DFT results

With Boltzmann equation in the hybrid HSE06, we obtain for Sm₄Ti₃O₁₂ (R3̄) (temperature: 300) a mean lattice thermal conductivity in HSE06 at 300 K of 1.66 W/(m K), a lattice thermal conductivity in its worst direction at 300 K by the Boltzmann equation in HSE06 of 1.48 W/(m K), a ratio of the best direction's lattice thermal conductivity to the worst's at 300 K by the Boltzmann equation in HSE06 of 1.17, a mean width of the phonons, as a share of their frequency, in HSE06 at 300 K of 6.6 % and a share of the lattice thermal conductivity that is tunnelling between modes at 300 K by the Boltzmann equation in HSE06 of 49.93 %.

Calculations on UTe₇O₂₄ (R3̄) (temperature: 300) with Boltzmann equation in the hybrid HSE06 yield a mean lattice thermal conductivity in HSE06 at 300 K of 28.2 W/(m K), a lattice thermal conductivity in its worst direction at 300 K by the Boltzmann equation in HSE06 of 24.34 W/(m K), a ratio of the best direction's lattice thermal conductivity to the worst's at 300 K by the Boltzmann equation in HSE06 of 1.47 and a mean width of the phonons, as a share of their frequency, at 300 K by the Boltzmann equation in HSE06 of 0.90 %.

Calculations on nickel chlorate (P2₁) (temperature: 300) with Boltzmann equation in the hybrid HSE06 (remark: without scattering by spins) yield a mean lattice thermal conductivity in HSE06 at 300 K of 0.94 W/(m K), a lattice thermal conductivity in its worst direction at 300 K by the Boltzmann equation in HSE06 of 0.57 W/(m K) and a ratio of the best direction's lattice thermal conductivity to the worst's at 300 K by the Boltzmann equation in HSE06 of 2.09.

Calculations on zinc(II) sulfide (P4₂/mnm) (temperature: 300) with Boltzmann equation in the hybrid HSE06 yield a mean lattice thermal conductivity in HSE06 at 300 K of 18.2 W/(m K), a lattice thermal conductivity in its worst direction at 300 K by the Boltzmann equation in HSE06 of 16.14 W/(m K), a ratio of the best direction's lattice thermal conductivity to the worst's at 300 K by the Boltzmann equation in HSE06 of 1.38, a mean width of the phonons, as a share of their frequency, at 300 K by the Boltzmann equation in HSE06 of 1.97 % and a share of the lattice thermal conductivity that is tunnelling between modes at 300 K by the Boltzmann equation in HSE06 of 0.68 %. As measured, ZnS (cubic, F-43m) has a thermal conductivity of 0.27 W/(cm K) (300 K).

With Boltzmann equation in the hybrid HSE06, we obtain for FeCrO₃ (R3c) (temperature: 300) (remark: without scattering by spins) a mean lattice thermal conductivity in HSE06 at 300 K of 20.5 W/(m K), a lattice thermal conductivity in its worst direction at 300 K by the Boltzmann equation in HSE06 of 19.86 W/(m K) and a ratio of the best direction's lattice thermal conductivity to the worst's at 300 K by the Boltzmann equation in HSE06 of 1.10.

Calculations on Ni2SiO4 (Fd-3m) (temperature: 300) with Boltzmann equation in the hybrid HSE06 (remark: without scattering by spins) yield a mean lattice thermal conductivity in HSE06 at 300 K of 26.0 W/(m K), a lattice thermal conductivity in its worst direction at 300 K by the Boltzmann equation in HSE06 of 25.95 W/(m K) and a ratio of the best direction's lattice thermal conductivity to the worst's at 300 K by the Boltzmann equation in HSE06 of 1.00.

With Boltzmann equation in the hybrid HSE06, we obtain for CaAs₂O₆ (P3̄1m) (temperature: 300) a mean lattice thermal conductivity in HSE06 at 300 K of 18.0 W/(m K), a lattice thermal conductivity in its worst direction at 300 K by the Boltzmann equation in HSE06 of 7.50 W/(m K), a ratio of the best direction's lattice thermal conductivity to the worst's at 300 K by the Boltzmann equation in HSE06 of 3.09, a mean width of the phonons, as a share of their frequency, at 300 K by the Boltzmann equation in HSE06 of 0.80 % and a share of the lattice thermal conductivity that is tunnelling between modes at 300 K by the Boltzmann equation in HSE06 of 2.00 %.

Calculations on nickel bromate (P2₁) (temperature: 300) with Boltzmann equation in the hybrid HSE06 (remark: without scattering by spins) yield a mean lattice thermal conductivity in HSE06 at 300 K of 0.96 W/(m K), a lattice thermal conductivity in its worst direction at 300 K by the Boltzmann equation in HSE06 of 0.58 W/(m K) and a ratio of the best direction's lattice thermal conductivity to the worst's at 300 K by the Boltzmann equation in HSE06 of 2.07.

Calculations on CuBe2O3 (P42/mmc) (temperature: 300) with Boltzmann equation in the hybrid HSE06 (remark: without scattering by spins) yield a mean lattice thermal conductivity in HSE06 at 300 K of 76.7 W/(m K), a lattice thermal conductivity in its worst direction at 300 K by the Boltzmann equation in HSE06 of 34.00 W/(m K) and a ratio of the best direction's lattice thermal conductivity to the worst's at 300 K by the Boltzmann equation in HSE06 of 2.88.

Calculations on TlVTeO₆ (Cc) (temperature: 300) with Boltzmann equation in the hybrid HSE06 yield a mean lattice thermal conductivity in HSE06 at 300 K of 1.73 W/(m K), a lattice thermal conductivity in its worst direction at 300 K by the Boltzmann equation in HSE06 of 1.50 W/(m K), a ratio of the best direction's lattice thermal conductivity to the worst's at 300 K by the Boltzmann equation in HSE06 of 1.25, a mean width of the phonons, as a share of their frequency, in HSE06 at 300 K of 6.7 % and a share of the lattice thermal conductivity that is tunnelling between modes at 300 K by the Boltzmann equation in HSE06 of 37.45 %.

With Boltzmann equation in the hybrid HSE06, we obtain for MoBO₃ (R3̄c) (temperature: 300) (remark: without scattering by spins) a mean lattice thermal conductivity in HSE06 at 300 K of 36.1 W/(m K), a lattice thermal conductivity in its worst direction at 300 K by the Boltzmann equation in HSE06 of 33.35 W/(m K) and a ratio of the best direction's lattice thermal conductivity to the worst's at 300 K by the Boltzmann equation in HSE06 of 1.12.

With Boltzmann equation in the hybrid HSE06, we obtain for ZnAl₄As₄S (R3m) (temperature: 300) a mean lattice thermal conductivity in HSE06 at 300 K of 20.4 W/(m K), a lattice thermal conductivity in its worst direction at 300 K by the Boltzmann equation in HSE06 of 17.86 W/(m K), a ratio of the best direction's lattice thermal conductivity to the worst's at 300 K by the Boltzmann equation in HSE06 of 1.21, a mean width of the phonons, as a share of their frequency, at 300 K by the Boltzmann equation in HSE06 of 0.79 % and a share of the lattice thermal conductivity that is tunnelling between modes at 300 K by the Boltzmann equation in HSE06 of 0.52 %.